First-principles data

Crystal; Symmetry; Case; Functional; Remark; Result
rutile TiO2; P42/mnm; Tc on Ti's site, charge -1, spin 1, about D2h symmetry, nucleus: Tc with 6 O at 2.00 to 2.05 Å, part of the defect and with the most spin; hybrid DFT (HSE06); "transition-metal guests' couplings missed their lab check; the orbital term is left out, and may be large"; "smallest-magnitude principal component of the technetium-99 hyperfine interaction -264 MHz; ⁹⁹Tc principal hyperfine coupling constant of intermediate magnitude -437 MHz; largest-magnitude principal value of the ⁹⁹Tc hyperfine tensor -447 MHz; core spin-polarization term in the contact hyperfine coupling of technetium-99 -80.7 MHz"
copper dialuminide; I4/mcm; Ru_Cu + N_i defect complex, theta phase, supercell of 96 atoms when defect-free; PBEsol on rescaled r²SCAN geometries; "not checked against measurements; only an order of magnitude, with no vibrational entropy"; "equilibrium log₁₀[c_pair/(c_1 c_2)] in dilute solution at 100 °C (c_1 and c_2 for unpaired atoms, all concentrations per host atom) 2.7; equilibrium log₁₀[c_pair/(c_1 c_2)] in dilute solution at 400 °C (c_1 and c_2 for unpaired atoms, all concentrations per host atom) 2.2"
m-zirconia; -; Nb replacing Zr, charge -1, spin 1, about C1 symmetry, nucleus: Nb with 7 O at 2.11 to 2.28 Å, part of the defect and with the most spin; DD-PBE0 on HSE06 geometries; "transition-metal guests' couplings missed their lab check; much of the isotropic part may be the PAW potential's error; the PAW potential put a test molecule's isotropic part far off; the orbital term is left out, and may be large"; ⁹³Nb isotropic hyperfine coupling constant -235 MHz
NiSi; Pnma; free-standing 2.04 nm diameter [010] nanowire, 92 atoms per repeat, as Ni46Si46, 300 K, current along the wire; PBEsol on rescaled r²SCAN geometries; not checked against measurements; "ballistic conductance 18.7 G₀; Sharvin conductance per unit area 0.445 ×10¹⁵ S/m²; ratio of ballistic conductance per cross-sectional area to that of the bulk 0.771; fraction of bulk conductivity at the same constant scattering time 0.337"
Si substituting for C close to the interface between Al₂O₃ and 4H-SiC(0001); -; C-face (0001̄) 4H-SiC/Al₂O₃ interface 2, 0.5 Å into the 4H-SiC, 1O+3Si coordination; hybrid DFT (HSE06); "one site in one model; a metastable level; involves a charge that breaks a bond of the interface's own; not converged with the cell's size; this method missed its lab check"; "fixed-geometry -1 → -2 level above the valence-band edge of 4H-SiC 1.82 eV; lattice relaxation energy following the vertical -1 → -2 transition 0.57 eV; fixed-geometry -2 → -1 level above the valence-band edge of 4H-SiC 0.75 eV; lattice relaxation energy following the vertical -2 → -1 transition 0.51 eV; ΔQ (-1/-2) 1.2 amu^½ Å"
Co atom dissolved interstitially in amorphous SrTiO₃; -; energetically preferred site of each cell, arithmetic mean over cells; DD-PBE0 on r²SCAN geometries; "not checked against measurements; a learned potential made the glass"; "(2+/3+) CTL above the VBM 1.59 eV; (+/2+) CTL above the VBM 4.01 eV; (0/+) CTL above the VBM 4.78 eV"
oxygen vacancy (V_O) in the vicinity of the β-Ga₂O₃(010)/amorphous SiO₂ interface; -; site in the amorphous SiO₂ film, 5.8 Å off interface 1, CN = 2 (Si); TASK; "one site in one model; a metastable level in HSE06; the same calculation in HSE06 missed its lab check"; ε(+1/0) − E_VBM(β-Ga₂O₃) 1.18 eV
8-formula-unit BaTiO₃ perovskite supercell with 6 Nd substituted for Ba and 6 Al for Ti; -; one quasi-random cell, stress-free, space group Ama2, pseudocubic axes a ≤ b ≤ c; DFT-PBEsol; "not checked against measurements; its symmetry isn't settled; one mode may be slightly unstable"; "unit-cell edge length a 3.788 Å; cell length b 3.816 Å; unit cell parameter c 3.816 Å; V_f.u. 55.17 Å^3; mean metal–anion–metal bridging angle between octahedra 165.8 °; greatest deviation of any interaxial angle from 90° 0.3 °"
titanium nitride; Fm3̄m; Mo randomly substituted for Ti, 2.9 defects per 100 lattice sites, i.e. 6% of the Ti sublattice; DFT-PBEsol; -; "RMS atomic displacement from lattice sites 0.03 Å; max. principal strain vs. ideal crystal of equal volume, any cell, ±2 % points 0.1 %"
TiO₂:Pb,F (rutile, 1 Pb_Ti + 2 F_O in 16 f.u.); -; lowest-energy arrangement identified, zero stress, space group C2, ideal rutile cell setting with a ≤ b; PBEsol on r²SCAN+rVV10 geometries; "this method missed its lab check; the rutile cell can't hold a distortion that may lower it"; "aa component of the electronic dielectric tensor 7.08; electronic dielectric constant ε_∞ along b 7.08; ε_∞ (E ∥ c) 8.34"
hafnium oxide; Pca2₁; Lu replacing Hf, charge 0, spin 1/2, about C1 symmetry, nucleus: Hf with 7 O at 2.05 to 2.20 Å, 3.17 Å from the atom with the most spin; DD-PBE0 on HSE06 geometries; "a lower, rearranged state exists; the defect's images may have set the spin's place; the electron may be partly the host's own"; net spin within the atom's Voronoi cell -0.006 electrons
clean β-Si₃N₄(101̄0) slab; -; O atom (bonded to C, and to Si of the surface) of intact adsorbed acetic acid, coverage 0.76 × 10¹⁴ cm⁻²; HSE06 ΔSCF on r²SCAN+rVV10 geometries; "not checked against measurements; at best metastable, as a reacted form is lower; a bond of the surface opens"; E_B(O 1s) − E_B(O 1s, O bonded to C in AcOH gas) -1.30 eV
amorphous ternary oxide containing indium and gallium in a mole ratio of 1 to 1; -; "O atom (bonded to 1 In and 2 Ga; 3.79 Å from the defect) at interstitial H (charge -1; as H on metal; nearest metals In at 1.8 Å, In at 2.2 Å, In at 2.5 Å, Ga at 3.0 Å and Ga at 3.2 Å)"; LAK on r²SCAN geometries; "such values missed their lab check; a learned potential made the glass; usually not the lowest form at this charge"; electric quadrupole coupling constant C_Q of the O-17 nucleus 5.21 MHz
bixbyite indium oxide; -; Ca replacing In, indium site of C2 point symmetry, charge q = +1, scattering from mobile carriers omitted, [defect] = 1 × 10²⁶ m⁻³, temperature 300 K, relaxation-time approx.; PBEsol (partly with r²SCAN force constants) + T-matrix and Boltzmann transport; "the same calculation in r2SCAN missed its lab check on dopants that give free carriers; the defect's scattering is probably a little low"; "phonon frequency at 50% thermal conductivity accumulation 1.3 THz; MFP below which phonons contribute 50% of the lattice thermal conductivity 130 nm"
amorphous ternary oxide containing indium and gallium in a mole ratio of 1 to 2; -; "Ga atom (bonded to 4 O; 3.13 Å from the defect) at an O vacancy (charge +2; the missing O was bonded to 2 In and 1 Ga; nearest metals In at 1.6 Å, Ga at 2.6 Å, In at 2.6 Å, Ga at 3.1 Å and Ga at 3.6 Å)"; DFT (r2SCAN); "not checked against measurements; a learned potential made the glass; includes a lasting rearrangement of the glass; without the cell's charged background, about 0.2 eV higher per unit of positive charge; with the core hole its sign may differ"; "initial-state Ga 1s binding energy relative to the average for gallium in the defect-free film 0.18 eV; Ga 1s BE shift (initial state only, same atom, defective minus pristine) 0.24 eV"
CaF2; Fm-3m; vacancy of Ca, net spin 0 μB at charge 0 and 1 μB at charge -1; DFT (r2SCAN); "one vibration describes it poorly; from an extrapolated curve; such barriers missed their lab check, and real ones can be far lower"; classical barrier to hole trapping by the defect in charge state -1, from configuration-coordinate curves 0.36 eV